Computed values

IrAl3 (P6_3/mmc, No. 194), As-for-Ir substitution (AsIr), 5.56% As doping | GGA-PBEsol | density of states within about 0.4 eV of the Fermi level 0.229 states/eV per atom
Cu14ZnIn (P4/mmm, No. 123), neutral Cu-site vacancy (VCu) (site 5 of 5), 32 atoms/cell | r2SCAN meta-GGA | density of states within about 0.4 eV of the Fermi level 0.289 states/eV per atom
MgRh6SiAs3 (P-6m2), Cd substituting for Mg, 16.7% Cd | r2SCAN meta-GGA | density of states within about 0.4 eV of the Fermi level 0.434 states/eV per atom
Ca5Cu2In (Fmmm, No. 69), neutral Ca-site vacancy (VCa) (9-fold site), 32 atoms/cell | HSE06 hybrid DFT | density of states within about 0.4 eV of the Fermi level 0.513 states/eV per atom
HfSnSe2Te2 (P-3m1, No. 164), vanadium-for-Hf substitution, 1-in-4 replacement | DFT-LDA | density of states within about 0.4 eV of the Fermi level 0.297 states/eV per atom | spin polarisation near the Fermi level 31.80 % | largest spin moment on one atom 1.496 μB
Sc2HfRh9 (P4/mmm, No. 123), Lu-for-Sc substitution (LuSc), 1-in-8 replacement | r2SCAN+SOC | density of states within about 0.4 eV of the Fermi level 0.865 states/eV per atom
CaPdAuAg (I-4m2), Cu substituting for Au, 1 in 8 | GGA-PBEsol | density of states within about 0.4 eV of the Fermi level 0.273 states/eV per atom
Sc4Pt3Ag (R-3m, No. 166), Ti-for-Sc substitution (TiSc) (8-fold site), 1-in-16 replacement | r2SCAN meta-GGA | density of states within about 0.4 eV of the Fermi level 0.652 states/eV per atom
NbW2MoSe8 (Cm, No. 8), neutral Se-site vacancy (VSe) (site 7 of 8), 24 atoms/cell | optB88-vdW | density of states within about 0.4 eV of the Fermi level 0.172 states/eV per atom
ZrReS4, Bi-for-Re substitution (BiRe) in a sheet, 1-in-6 replacement | GGA-PBEsol | density of states within about 0.4 eV of the Fermi level 0.347 states/eV per atom
AlGe13C2 (Cm), middle pair | r2SCAN meta-GGA | density of states within about 0.4 eV of the Fermi level 0.149 states/eV per atom | interaction energy of the pair (negative for attraction) -0.014 eV
YPtNi (P31m, No. 157), Pd-for-Ni substitution (PdNi) (next to 6 Pt and 3 Y), 1-in-9 replacement | r2SCAN meta-GGA | density of states within about 0.4 eV of the Fermi level 0.620 states/eV per atom
RhZnSn (F-43m, No. 216) | HSE12s | density of states within about 0.4 eV of the Fermi level 0.378 states/eV per atom
GdAuCu4 (F-43m, No. 216), neutral Au-site vacancy (VAu), 24 atoms/cell | PBEsol+U+SOC | density of states within about 0.4 eV of the Fermi level 0.453 states/eV per atom | net spin moment of the cell 28.48 μB | largest spin moment on one atom 6.874 μB | largest orbital moment on one atom, in size 0.006 μB
Sc3FeC3 (Cmcm, No. 63), neutral Fe-site vacancy (VFe), 28 atoms/cell | BEEF-vdW | density of states within about 0.4 eV of the Fermi level 0.515 states/eV per atom | spin polarisation near the Fermi level 9.52 % | net spin moment of the cell 3.063 μB | largest spin moment on one atom 0.975 μB
NiAs-type NbS (P6_3/mmc, No. 194), Cl-for-S substitution (ClS), 1-in-18 replacement | r2SCAN+SOC | density of states within about 0.4 eV of the Fermi level 0.614 states/eV per atom